Simulation summary

Crystal; Space group; System; Method; Calculated energy band gap [eV]; experimental value
alpha-cristobalite SiO2; P41212; -; r2SCAN meta-GGA; 6.33; SiO2 (phase not stated): band gap 9.0 eV (indirect)
Ga4NP2As; Cm; -; r2SCAN meta-GGA; 0.00; -
Mn2Ir5Rh5; Pmmm, no. 47; -; DFT (PBEsol); 0.00; -
Pd2Se3; Cmcm, no. 63; -; TASK; 0.50; -
mercury selenide; P63mc, no. 186; at the lattice parameters of HgS; HSE03; 0.00; unstrained HgSe (F-43m): band gap 0.0 eV (zero-gap material)
Ti4IrNi3; R-3m, no. 166; -; HSE03; 0.00; -
Ge3H12AlN; R3m; -; evGW@r2SCAN; 7.85; -
Y2Pt2In; P4/mbm, no. 127; (001) plane strained biaxially by +3%; HSE12s+SOC; 0.00; -
VMnAl2; P4/mmm, no. 123; (001) plane strained biaxially by -1.5%; OFR2; 0.00; -
SnSiTe3; P-31m, no. 162; (0001) in-plane biaxial strain of +1.5%, no out-of-plane cell relaxation; mTASK; 0.00; -
1T-platinum diselenide; P-3m1, no. 164; +2.25% shear, axes [1-100] and [11-20]; r2SCAN+D3(BJ); 0.00; PtSe2 (1T, P-3m1): band gap 0.62 eV (film, bilayer, scanning tunneling spectroscopy)
LiAgIn2Se4; Aem2, no. 39; -; optB88-vdW; 0.00; -